Computed values

According to r2SCAN, cleavage on the (10-14) plane of SiC in P63mc (4H polytype, cut between atomic planes 0.16 Å apart, with Si outermost on one side and C on the other) has a broken-bond density of 17.7 per nm² and a P-wave modulus perpendicular to the plane of 476 GPa.
At the r2SCAN level, C on S's site next to N on S's site in 2H-WS2 in P63/mmc (2H polytype, at the measured lattice, charge -1, C3v symmetry, local vibrational mode: the 4th highest of 4, shared by the defect's C and N) (remark: may lie within the host's longitudinal optical band) shows a fractional contribution of the defect's nitrogen atom to the kinetic energy of the mode of 0.36, a fractional contribution of the defect's carbon atom to the kinetic energy of the mode of 0.21, a fraction of the mode's kinetic energy on a W atom 2.03 Å from the defect's C atom (largest fraction among 3 such atoms) of 0.04, a squared amplitude of the normalized mass-weighted eigenvector on a W atom 2.03 Å from the defect C, 2nd largest of 3 such values of 0.04, a fraction of the mode's kinetic energy on a W atom 2.03 Å from the defect's C atom (3rd largest fraction among 3 such atoms) of 0.04 and an inclination to the c axis of the motion of the nitrogen atom in the defect of 0 degrees.
At the r2SCAN on r2SCAN+rVV10 geometries level, a surface Al atom (bonded to 3 N and F; 1.8 Å below the adsorbate-free surface's top heavy atom) beside intact adsorbed acetic acid on AlN(0001) with 3/4 ML of F (1 ML = one per top-layer Al atom) (areal coverage of 1.00 per square nanometer) (remark: the slab has an unscreened polarization field; a bond of the surface opens) shows a ground-state q_Bader(Al) of 2.42 e and a Q_Bader of Al (final state, incl. core-hole charge) of 2.68 e.
At the transition-state theory with Eckart tunneling on CCSD(T)//ωB97X-D3(BJ) level, the gas-phase protolysis SiH3CH3 + H2 → SiH4 + CH4 (remark: the same calculation in ωB97M-V missed its lab check on rates) shows a log10 rate constant (cm3 molecule-1 s-1, 100 °C, high-P limit) of -54.6, a log10 rate constant (cm3 molecule-1 s-1, 200 °C, high-P limit) of -45.9, a log10 rate constant (cm3 molecule-1 s-1, 300 °C, high-P limit) of -40.1 and a log10 rate constant (cm3 molecule-1 s-1, 400 °C, high-P limit) of -35.9.
According to r2SCAN, a Ga atom (bonded to 4 O; 2.93 Å from the defect) at interstitial H (charge -1; as a hydroxyl; nearest metals Ga at 2.4 Å, Ga at 2.5 Å, Ga at 2.9 Å, Ga at 3.0 Å and Ga at 3.2 Å) in a-GaZnO (Ga:Zn = 5:1) (remark: such values missed their lab check; a learned potential made the glass; metals trap two of the electrons; includes a lasting rearrangement of the glass) has a C_Q (e²qQ/h) of ⁷¹Ga of -22.6 MHz and a η_Q of 0.33.
At the TASK level, an O vacancy with added 2 H near the interface of amorphous SiO2 on amorphous InGaZnO4 (2.2 Å into the amorphous InGaZnO4 from interface 2) (remark: one site in one model; a metastable level in HSE06; the glass itself may hold the carrier; the passivant doesn't stay bonded at the defect; includes a wider rearrangement of the stack; an unsure charge correction; the same calculation in HSE06 missed its lab check) shows a (+3/+2) charge transition level above the VBM of amorphous InGaZnO4 of 0.98 eV.
At the HSE06-D3(BJ)//r2SCAN+rVV10 level, the etch step *NH + HF(g) → F (on 1 Ga) + *NH-H (HF splitting its H-F bond) on (10-10) face of GaN with one F adsorbed on each topmost Ga site and one H on each topmost N site (lateral cell size: 0.99 nm²) (remark: the product has a lower form) shows a theoretical gap between the highest occupied and lowest unoccupied levels of the thin slab with adsorbed products, including surface states of 3.86 eV.
According to r2SCAN, a Zn atom (bonded to 4 O; 3.67 Å from the defect) at interstitial H (charge -1; as H on metal; nearest metals Ga at 1.7 Å, Zn at 2.2 Å, In at 2.2 Å, Zn at 2.8 Å and In at 3.1 Å) in amorphous InGaZnO_x (In/Ga/Zn molar ratio 1/1/2) (remark: such values missed their lab check; a learned potential made the glass; usually not the lowest form at this charge) has a nuclear quadrupole coupling constant C_Q of ⁶⁷Zn of 16.5 MHz and a η_Q of 0.46.
At the r2SCAN+rVV10 level, the reaction H2O(g) → O(surface) + H2(g) on bare Ir(100) following oxygen adsorption, 13.6 × 10¹⁴ cm⁻² O added (in-plane supercell area: 1.18 nm2) (remark: this method missed its lab check) shows an average ΔE of reaction over the coverage range from zero to the present coverage of 0.71 eV.
According to harmonic transition-state theory on rev-vdW-DF2, PFO* → PO* + F* on Rh(100) (remark: this method missed its lab check on barriers) has a log10 k_fwd (s⁻¹) at 200 °C of 2.4, a log10 k_fwd (s⁻¹) at 300 °C of 4.4, a log10 k_fwd (s⁻¹) at 400 °C of 5.7 and a log10 of the site-normalized backward rate constant in s⁻¹ at unit coverages, 300 °C of 4.0.
According to TASK, a Ga dangling bond (backed by three N) with added Br near the interface of SiO2 on the polar faces of GaN (0.7 Å into the GaN from interface 1, the Ga face, (0001), of GaN against SiO2) (remark: one site in one model; a lower structure may be missing; the passivant doesn't stay bonded at the defect; the defect moves or rebonds away from this site; the same calculation in HSE06 missed its lab check) has an E(0/-1) − E_V, with E_V of GaN of 3.01 eV.
At the r2SCAN+rVV10 level, a Ti atom (bonded to 4 O, and to O of the surface) of intact adsorbed Ti(OiPr)4 on MgO(100) (clean surface) (areal coverage of 0.57 per square nanometer) shows a shortest Ti–O bond length of 1.91 angstrom, a Ti-O bond length (max) of 1.92 angstrom, a r(Ti_ads–O_surf) of 1.83 angstrom and a vertical position with respect to the top non-H surface atom prior to adsorption of 2.1 angstrom.